Computed values

With ωB97M-V//r2SCAN+rVV10, we obtain for the reaction O-H* + Ru(cymene)(chd) → O-Ru(chd)(cymene·H)* (Ru(cymene)(chd) = (1,3-cyclohexadiene)(p-cymene)ruthenium) on SiOCH model surface of methylated a-SiO<sub>2</sub> (2.8 Si-CH<sub>3</sub>/nm², 1.4 OH/nm²) (1.45 nm² cell) (remark: r2SCAN+rVV10 missed its lab check on barriers; a lower path may exist; one patch of a glass that a learned potential made; the slab may have a lower form) an energy barrier with respect to the adsorbed state of 2.11 eV and a transition-state level, with the zero of energy at the separated reactants of 1.03 eV. With HSE06 on r2SCAN geometries, we obtain for an O atom (bonded to 2 In and 2 Zn; 2.98 Å from the defect) at interstitial H (charge -1; as a hydroxyl; nearest metals Zn at 2.7 Å, In at 2.8 Å, Ga at 2.8 Å, In at 3.0 Å and Zn at 3.1 Å) in low-density amorphous InGaZnO<sub>4</sub> (5.24 g/cm³) (remark: such values missed their lab check; a learned potential made the glass; metals trap two of the electrons, and in HSE06 such forms are almost never as stable as charge +1; includes a lasting rearrangement of the glass) a nuclear quadrupole coupling constant C_Q of ¹⁷O of 3.22 MHz.